First-principles data

Task: estimate the DFT (PBEsol) result for antipolar orthorhombic (Pbca) Hf0.5Zr0.5O2 (clamped to the polar phase's (111) plane at -2% biaxial strain, in its own lowest orientation, one quasi-random Hf16Zr16O64 cell) (remark: not checked against measurements).
Answer: ΔE relative to the polar Pca2_1 film -19.7 meV per formula unit

Task: estimate the DFT (PBEsol) result for single-layer SnTe with the SnS-type structure (under -4% biaxial strain, relaxed from a polar initial structure) (remark: not checked against measurements; it has no polar well).
Answer: unit-cell length along the armchair direction 4.294 Å, zigzag lattice parameter azz 4.294 Å, thickness measured from the bottom atomic plane to the top atomic plane 3.31 Å, off-centre shift of the cations in the armchair direction 0.000 Å, armchair component of the 2D stress (tension taken as positive) -3.76 N/m and in-plane 2D stress along zigzag (negative if compressive) -3.76 N/m

Task: estimate the RPBE ΔSCF on r2SCAN+rVV10 geometries result for a Cl atom (in Cl3OW; bonded to W) of reacted WOCl4 (split into Cl3OW (on Ir) and Cl (on Ir)) on bare Ir(111) surface (0.98 nm⁻² coverage) (remark: not checked against measurements; other products may be lower; a charge-transfer final state, so the main line may lie higher).
Answer: Cl 2p3/2 CLS vs. W-bonded Cl in gas-phase WOCl4 (WF of the adsorbate-free surface added) -2.07 eV

Q: What does r2SCAN meta-GGA give for gallium oxide (Ga2O3) (#12) (monoclinic β-gallia structure with a > c > b and β = 104°, tensile loading in the [10-1] direction, all other stresses zero)?
A: The length of the most stretched Ga–O bond at 0% tensile strain is 2.016 Å, the length of the most stretched Ga–O bond at 1% tensile strain is 2.027 Å, the length of the most stretched Ga–O bond at 2.5% tensile strain is 2.045 Å, the length of the most stretched Ga–O bond at 5% tensile strain is 2.092 Å, the length of the most stretched Ga–O bond at 7.5% tensile strain is 2.156 Å and the length of the most stretched Ga–O bond at 8.8% tensile strain is 2.209 Å.

Q: What does r2SCAN+rVV10 give for SiPh(OMe)3 adsorbed on TiN(111), with a full layer of O in the places of the next N (coverage 0.68 per nm², intact) (remark: an idealized termination; a bond of the surface opens)?
A: The shortest bond from adsorbate O to surface Ti is 2.16 Å, the largest adsorption-induced change in Si-O bond length is 0.036 Å, the largest adsorption-induced change in Si-C bond length is -0.031 Å and the largest adsorption-induced change in C-O bond length is 0.031 Å.

Q: What does r2SCAN ΔSCF give for an O atom (of a hydroxyl; neighbours Zn at 1.94 Å (which has 4 O), Zn at 1.95 Å (4 O), In at 2.56 Å (4 O); H at 0.995 Å; 1.0 Å from the defect) at interstitial H (charge -1; as a hydroxyl; nearest metals Zn at 2.4 Å, Zn at 2.4 Å, Zn at 2.4 Å, Zn at 2.9 Å and Zn at 3.0 Å) in amorphous InGaZnO4 (remark: a learned potential made the glass; metals trap two of the electrons, and in HSE06 such forms are almost never as stable as charge +1; includes a lasting rearrangement of the glass; without the cell's charged background, about 0.2 eV higher per unit of positive charge)?
A: The ΔBE(O 1s) relative to the O mean in the defect-free film is 0.85 eV.

Q: What does ωB97M-V//ωB97X-D3(BJ) give for the gas-phase dissociative electron attachment e⁻ + YCl3(NCMe) → YCl2(NCMe) + Cl⁻ (NCMe: acetonitrile) (remark: not checked against measurements)?
A: The thermochemical threshold Eth(0 K) is 1.64 eV.

Task: estimate the r2SCAN meta-GGA result for wurtzite GaN with 8.33% Zn and 4.17% Nb on the cation sublattice (zero stress, single Ga42Zn4Nb2N48 SQS, lowest-energy unconstrained switching path found, 48 f.u. reversed) (remark: not checked against measurements).
Answer: transition-state energy for polarization switching, relative to the initial polar state 108.0 meV per formula unit